Simulation summary

a-Ga-Zn-O (cation ratio Ga:Zn = 1:5), O atom (bonded to 2 Ga and 2 Zn; to 2 Ga and 1 Zn without the defect; 2.25 Å from the defect) at an O vacancy holding two H (charge 0; as two H on metals; the missing O was bonded to 1 Ga and 3 Zn; nearest metals Zn at 1.6 Å, Ga at 2.0 Å, Zn at 2.2 Å, Zn at 2.3 Å and Ga at 3.3 Å); HSE06 on r2SCAN geometries (remark: such values missed their lab check; a learned potential made the glass); quadrupole coupling C_Q of ¹⁷O: -4.82 MHz
a-In-Ga-O (cation ratio In:Ga = 1:5), O atom (bonded to 3 Ga; to 1 In and 3 Ga without the defect; 3.31 Å from the defect) at an O vacancy (charge +2; the missing O was bonded to 3 Ga; nearest metals Ga at 1.6 Å, Ga at 2.0 Å, Ga at 2.1 Å, In at 2.9 Å and Ga at 3.6 Å); r²SCAN (remark: such values missed their lab check; a learned potential made the glass); quadrupole coupling C_Q of ¹⁷O: 5.20 MHz; field-gradient asymmetry η: 0.47
low-density amorphous InGaZnO4 (4.75 g/cm³), O atom (bonded to 1 In and 2 Zn; 2.84 Å from the defect) at interstitial H (charge +1; as a hydroxyl; nearest metals Ga at 2.4 Å, Zn at 2.6 Å, In at 2.7 Å, Ga at 3.2 Å and Zn at 3.3 Å); r²SCAN (remark: such values missed their lab check; a learned potential made the glass; includes a lasting rearrangement of the glass); quadrupole coupling C_Q of ¹⁷O: 4.13 MHz; field-gradient asymmetry η: 0.69
a-In-Ga-O (cation ratio In:Ga = 2:1), O atom (bonded to 2 In and 2 Ga at 1.90 to 2.22 Å), undefected host, quenched structure no. 4; LAK on r2SCAN geometries (remark: such values missed their lab check; a learned potential made the glass); quadrupole coupling C_Q of ¹⁷O: 1.40 MHz